First-principles data

| compound | space group | system | method | remark | result |
|---|---|---|---|---|---|
| Ta6Ru5Rh | - | slab cut parallel to the (100) plane, film thickness ca. 12 Å, Miller indices {110} referred to the underlying tetragonal lattice | HSE06 | - | electronic DOS in a window of about ±0.2 eV centered on the Fermi energy 0.609 states/eV per atom |
| ordered Cd0.25Hg0.5Zn0.25S | I-42m | substitutional copper impurity at the zinc site, 1/4 substitution | LDA | doubtful: it includes the strain energy of another functional's geometry | substitution energy 1.6 eV |
| Nb4N5 | I4/m | (1 1 0) face, 14.5 Å thick | HSE06 | - | electronic DOS in a window of about ±0.2 eV centered on the Fermi energy 0.135 states/eV per atom |
| VAu | P2_1/m | (0 1 0) face, 5.5 Å thick | PBEsol | - | electronic DOS in a window of about ±0.2 eV centered on the Fermi energy 0.892 states/eV per atom |
| Sr2ScBiO6 | R-3 | - | RS-DDH | - | calculated band gap 4.1 eV |
| Ti3Ta2C4 | C2/m | (0 0 1) face, 13.0 Å thick | PBEsol | - | electronic DOS in a window of about ±0.2 eV centered on the Fermi energy 0.514 states/eV per atom |
| BeZnS2 | Pmn2_1 | (1 0 0) face, 10.8 Å thick | HSE12s | - | electron affinity (EA) 2.9 eV |
| Ba2CuN2 | I4/mmm | (100) surface, 4.0 Å film | HSE12s | - | calculated band gap 0.0 eV |